Simulation summary

Crystal & Symmetry & Case & Theory & Result \\
\hline
hexagonal WSi$_{2}$ & P6$_{2}$22 & -1% equibiaxial strain in (11-20) & DFT-r2SCAN & softest optical mode frequency at q = 0 (negative if unstable) 163.7 cm⁻¹ \\
ordered Sc$_{0.5}$Al$_{0.5}$YN$_{2}$ & P-42m & - & DFT-HSE06 & computed band-gap energy 2.0 eV \\
RuPd & R-3m & - & DFT-r2SCAN & heat of formation 0.2 eV/atom \\
PbSO$_{4}$ & Pmn2$_{1}$ & - & rSCAN & electron effective mass 0.79 m_e \\
Pb$_{4}$C$_{3}$Ge & Amm2 & -3% equibiaxial strain in (010) & DFT-r2SCAN & average volume per atom 21 Å³/atom \\
Cu$_{2}$BaGeO$_{4}$ & P-3m1 & - & DFT-PBEsol & net spin moment 0.1 μB per atom \\
Ga$_{2}$InN$_{3}$ & P-3m1 & +2% axial strain along [11-20] at fixed cross-section & SCAN & computed band-gap energy 0.5 eV \\
Zr$_{4}$O$_{7}$Te & Pmm2 & uniaxial strain ε = +2.4% along [010] & DFT-PBEsol & lattice constant a 3.428 Å; lattice parameter b 3.859 Å; unit-cell parameter c 12.98 Å; density 5.845 g/cm³; mean nearest-neighbour distance 2.109 Å; min. O–1NN distance 1.971 Å \\